Simulation summary

| Compound | Symmetry | Case | Theory | Result |
|---|---|---|---|---|
| ordered WSe1.25Te0.75 | P3m1 | - | optB86b-vdW | ΔEf -0.33 eV per atom |
| ordered MgSe0.25Te0.75 | I-42m | - | HISS+SOC | calculated smallest valence-to-conduction band gap at the same k-point 3.213 eV |
| TiVN (titanium vanadium nitride) | P3m1 | - | SOGGA | calculated VBM–CBM gap 0.00 eV |
| W2IrRh | Pmm2 | - | mBEEF | DOS near EF (about ±0.2 eV) 0.626 states/eV per atom; average Fermi velocity 5.668 10⁵ m/s |
| TaW4 | I4/mmm | - | r2SCAN | DOS near EF (about ±0.2 eV) 0.313 states/eV per atom; isotropically averaged Drude plasma energy 5.923 eV; intraband plasma frequency ωp (E ∥ ab) 6.004 eV; intraband plasma energy for polarisation parallel to the c axis 5.760 eV; (ρλ)_avg over directions 12.94 10⁻¹⁶ Ω m²; ab-plane ρ × λ 12.59 10⁻¹⁶ Ω m² |
| ordered CrS1.5Se0.5 | P3m1 | at 8 gigapascals | rVV10 | minimum optical phonon frequency ω_min at the Γ point (imaginary modes negative) 51.72 cm^-1 |
| Ti-Ta compound TiTa | P21/m | - | LDA | DOS near EF (about ±0.2 eV) 1.471 states/eV per atom; average Fermi velocity 2.745 10⁵ m/s |
| Sc2PdAl6 | P-3m1 | - | HSE06 | calculated VBM–CBM gap 0.00 eV |